DFT results

a-GaZnO (Ga:Zn = 5:1), Ga atom (bonded to 4 O; 3.94 Å from the defect) at interstitial H (charge -1; as H on metal; nearest metals Zn at 1.7 Å, Ga at 1.7 Å, Zn at 2.5 Å, Ga at 2.9 Å and Ga at 3.1 Å) by LAK on r2SCAN geometries (remark: such values missed their lab check; a learned potential made the glass; usually not the lowest form at this charge) => ⁷¹Ga quadrupolar coupling constant C_Q -17.1 MHz
amorphous In-Ga oxide (In:Ga = 2:1), Ga atom (bonded to 5 O; 2.52 Å from the defect) at interstitial H (charge -1; as a hydroxyl; nearest metals Ga at 2.5 Å, In at 2.7 Å, In at 2.8 Å, In at 3.0 Å and In at 3.1 Å) by HSE06 on r2SCAN geometries (remark: such values missed their lab check; a learned potential made the glass; it may ionize in a larger cell; metals trap two of the electrons, and in HSE06 such forms are almost never as stable as charge +1; includes a lasting rearrangement of the glass) => ⁷¹Ga quadrupolar coupling constant C_Q 14.4 MHz